DFT results

Calculations on a neutral Se-on-Te antisite in Sc4TeSe3 (Pmmm) (32-atom cell) with r2SCAN meta-GGA yield an average nearest-neighbor outward relaxation at the defect site of -0.158 Å and a largest displacement of a host atom of 0.162 Å.

With DFT (PBEsol), we obtain for the (110) face of AgCuAu2Sn2 (Cmme, No. 67) (film 8.0 angstroms in thickness) a computed E_gap of 0.0 eV.

Calculations on NbWPd2Si2 (P2_1/m, No. 11) with DFT (PBEsol) yield a density of states N(E) averaged over approximately E_F ± 0.4 eV of 0.494 states/eV per atom.

Calculations on a Ti dopant on an Y site in YFeAl4 (Pmma, No. 51) (1-in-4 replacement) with r2SCAN meta-GGA yield a density of states N(E) averaged over approximately E_F ± 0.4 eV of 0.434 states/eV per atom.

With r2SCAN meta-GGA, we obtain for the (11-20) surface of C40 TaSi2 (P6422) (10.3 Å film) a γ_surf of 2.4 J m-2.

Calculations on the (110) surface of Y3RhPd2InSn2 (Amm2) (3.6 Å film) with r2SCAN meta-GGA (remark: doubtful) yield a density of states N(E) averaged over approximately E_F ± 0.2 eV of 0.708 states/eV per atom.

With r2SCAN-L, we obtain for ordered Ba0.5Sr0.5F (R-3m, No. 166) a density of states N(E) averaged over approximately E_F ± 0.2 eV of 0.277 states/eV per atom and an avg. Fermi velocity v_F of 2.797 10⁵ m/s.

Calculations on K2Pb2Ge2O7 (P-3) with HSE06 hybrid DFT yield an atomic volume of 18 Å³/atom.

Calculations on a Sn dopant on a Bi site (site 1 of 2) in CaBiO3 (R3, No. 146) (1-in-6 replacement) with r2SCAN meta-GGA yield a total spin moment m_s of the cell of 1 μ_B and a max. atomic spin moment m_s of 0.173 μ_B.

With DFT (PBEsol), we obtain for Bi substituting for Te (site 3 of 5) in Ge7S2Te5 (Cm) (1 in 15) (remark: doubtful: it relaxed to a cell whose proportions differ from the given one's by over 8%) a substitutional energy of 1.1 eV.

Calculations on Cd2HgTe3 (Imm2, No. 44) with HSE06 hybrid DFT yield a lattice constant a of 4.645 Å, a cell parameter along the b axis of 13.92 Å, a lattice parameter c of 6.558 Å, a ρ of 6.329 g/cm3, a mean nearest-neighbour distance of 2.841 Å and a shortest interatomic contact of 2.841 Å.

Calculations on an Au dopant on a Cu site in La3Cu4Al4 (I-42m, No. 121) (1-in-12 replacement) with HSE06 hybrid DFT yield a density of states N(E) averaged over approximately E_F ± 0.4 eV of 0.431 states/eV per atom.

Calculations on ordered Sn4As3Se0.5S0.5 (Immm, No. 71) with DFT-LDA yield a density of states N(E) averaged over approximately E_F ± 0.4 eV of 0.441 states/eV per atom.

Calculations on ordered Sn0.5Si0.25Ge0.25 (P6_3mc, No. 186) with OFR2 yield a density of states N(E) averaged over approximately E_F ± 0.4 eV of 0.042 states/eV per atom.

Calculations on Mg2ScGe (P4/mmm) with TM yield a density of states N(E) averaged over approximately E_F ± 0.4 eV of 0.364 states/eV per atom.

With HISS, we obtain for the (010) face of AgCu9 (C2/m, No. 12) (film 5.4 angstroms in thickness) (remark: doubtful: it includes the strain energy of another functional's geometry) a γ_surf of 1.3 J m-2.